{"compound": "ScInN2", "space_group": "R-3m", "method": "WC", "volume [Å³ per atom]": 12.0}
{"compound": "PbMgS2", "space_group": "P3m1, no. 156", "method": "r²SCAN", "volume [Å³ per atom]": 28.2}